Compound	Space group	Theory	Volume [A^3/atom]
trigonal WMo3S7Se	P3m1	PBE+D3(BJ)	17.6